Sn<sub>2</sub>Si<sub>7</sub>C [P1], +2.4% biaxial strain in the (001) plane by r2SCAN -> unit-cell parameter a 3.913 Å, lattice constant b 5.576 Å, unit-cell parameter c 10.15 Å, D<sub>calc</sub> 3.544 g cm⁻³, mean nearest-neighbour (NN) spacing 2.257 Å, shortest bond length from Si to its first coordination sphere 1.922 Å
ordered Sn<sub>0.5</sub>Si<sub>0.5</sub>O<sub>2</sub> [Cmmm], at 3 GPa by PBEsol -> unit-cell parameter a 6.246 Å, lattice constant b 6.401 Å, unit-cell parameter c 2.946 Å, D<sub>calc</sub> 5.944 g cm⁻³, mean nearest-neighbour (NN) spacing 1.829 Å, mean bond length between the Sn site and its 6 nearest neighbours 2.033 Å
monoclinic Nb1 O8 Ti2 W1 [P2/m], (010)-plane biaxial strain: -2% by PBEsol -> unit-cell parameter a 4.657 Å, lattice constant b 2.946 Å, unit-cell parameter c 9.319 Å, D<sub>calc</sub> 6.504 g cm⁻³, mean nearest-neighbour (NN) spacing 1.948 Å, shortest bond length from O to its first coordination sphere 1.937 Å
NbMoS<sub>3</sub>Se [P3m1] by PBE+D3(BJ) -> unit-cell parameter a 3.251 Å, unit-cell parameter c 12.16 Å, D<sub>calc</sub> 5.432 g cm⁻³, mean nearest-neighbour (NN) spacing 2.454 Å, shortest bond length from Nb to its first coordination sphere 2.440 Å, maximum first-shell Nb–neighbour separation r<sub>max</sub> 2.578 Å
AuAlSe<sub>2</sub> [Pmn2<sub>1</sub>], +1.2% uniaxial strain along [100] by PBE+D3(BJ) -> unit-cell parameter a 3.974 Å, lattice constant b 10.76 Å, unit-cell parameter c 4.354 Å, D<sub>calc</sub> 6.815 g cm⁻³, mean nearest-neighbour (NN) spacing 2.457 Å, shortest bond length from Se to its first coordination sphere 2.381 Å
Ga<sub>3</sub>PAs<sub>2</sub> [P3m1], at 2 GPa by PBE -> unit-cell parameter a 3.955 Å, unit-cell parameter c 19.57 Å, D<sub>calc</sub> 4.886 g cm⁻³, mean nearest-neighbour (NN) spacing 2.416 Å, shortest bond length from P to its first coordination sphere 2.374 Å, maximum first-shell P–neighbour separation r<sub>max</sub> 2.406 Å
ZrNb<sub>3</sub>Al<sub>2</sub>C<sub>2</sub> [P3m1], at 6 GPa by r2SCAN -> unit-cell parameter a 3.113 Å, unit-cell parameter c 13.97 Å, D<sub>calc</sub> 6.344 g cm⁻³, mean nearest-neighbour (NN) spacing 2.349 Å, shortest bond length from Al to its first coordination sphere 2.827 Å, maximum first-shell Al–neighbour separation r<sub>max</sub> 3.113 Å
Ga4Al2N3P3 [Cm], -3% biaxial strain in the (100) plane by PBEsol -> unit-cell parameter a 13.26 Å, lattice constant b 3.402 Å, unit-cell parameter c 8.073 Å, D<sub>calc</sub> 4.416 g cm⁻³, mean nearest-neighbour (NN) spacing 2.045 Å, shortest bond length from Ga to its first coordination sphere 1.978 Å